DFT results

* LaCoGe(001) surface [P4/nmm]: RPBE H adsorption energy (RPBE) 0.06 eV, N adsorption energy (RPBE) 0.12 eV, RPBE adsorption energy difference E_ads(H) − E_ads(N) -0.06 eV
* Ru2AuAl3 [Cmmm]: r2SCAN meta-GGA D_calc 9.57 g/cm3, energy above the lowest-energy combination of other phases -15 meV/atom, cohesive energy (E_coh) 5.17 eV/atom, D(E_F) 0.17 per eV per atom
* L1_2-Al3Zr (Zr richness = 0.65): Quantum ESPRESSO (PBE, unrelaxed) {100} facet fraction 19.1 %, mean work function 4.26 eV
* CaAlSiH [P3m1]: r2SCAN+rVV10 average volume per atom 17.3 Å^3/atom
* ThCu2As2(100) surface [Pnma]: r2SCAN+rVV10 surface energy per unit area 1.34 J m-2
* pyrochlore Lu2Pt2O7, ion: Cu, by: interstitial, directions: 1: r2SCAN (on a learned potential's structures, which DFT didn't relax again where its forces were small, with any size correction from that potential's own relaxations) Cu interstitial migration barrier 2.17 eV
* Th3ZrO8 [Pm-3m]: HSE06 hybrid DFT calculated band gap 5.12 eV
* YRe4Si2 [Cmmm]: DFT (PBE) E_form -0.44 eV/atom
* Li4Re4O8BrF15 [Pm]: r2SCAN+rVV10 E_form -2.35 eV/atom
* wurtzite beryllium selenide: the study of doping limits (r2SCAN, against HSE06's band edges) Fermi-level limit for hole doping, measured upward from the top of the valence band -0.89 eV, n-type Fermi-level limit below E_C 1.14 eV
* In2ThI6 [P2_1/c]: r2SCAN+rVV10 magnetic moment per atom 0.00 μ_B/atom
* Cs4CdZnO4 [I222]: r2SCAN meta-GGA D_calc 5.52 g/cm3, cohesive energy (E_coh) 2.97 eV/atom